{"compound": "HfSiO4", "space_group": "I41/amd", "system": "Fe on Hf's site, charge +1, spin 7/2, about C1 symmetry, nucleus: Fe with 6 O at 1.98 to 2.18 Å, part of the defect and with the most spin", "method": "HSE06", "remark": "transition-metal guests' couplings missed their lab check; the orbital term is left out, and may be large", "isotropic hyperfine constant a of iron-57 [MHz]": -16.3, "⁵⁷Fe dipolar hyperfine parameter A_dip (A∥ = A_iso + 2A_dip) [MHz]": 0.09}